Sc2CuSe(0 1 0) slab in Cmcm, #63, t_film = 10.5 Å; HSE; electron work function: 3.5 eV
Pd3AuBi6Sb2(0001) slab in R-3, #148, t_film = 11.9 Å; GGA-PBEsol; electron work function: 4.2 eV
Hf2InC in R3m, (11-20) surface, 9.8 Å film; vdW-DF; electron work function: 3.0 eV
Ta3Ru(1 1 0) slab in Fm-3m, #225, t_film = 9.0 Å; GGA-PBEsol; electron work function: 4.7 eV